Calculated properties

Si-N bond scission by aqueous H₃PO₄ in Si(NH₂)₃-NH₂ (a model cluster for Si3N4), no further explicit waters, etchant at 1 mol/L, associative path | ωB97M-V/SMD//B3LYP-D4 (remark: this method missed its lab check; ωB97M-V's Si-N barriers are far below those from measured etch rates) | ΔG‡ component at 25 °C from the electronic energy in vacuum -5.0 kJ mol⁻¹ | implicit solvation contribution to the free energy barrier at 25 °C 63.8 kJ mol⁻¹ | ZPE correction to the activation free energy at 25 °C -17.8 kJ mol⁻¹ | finite-temperature enthalpy correction to the Gibbs free energy barrier (without ZPVE) at 25 °C 6.0 kJ mol⁻¹ | entropic contribution (−TΔS‡) to the Gibbs free energy of activation at 25 °C -13.8 kJ mol⁻¹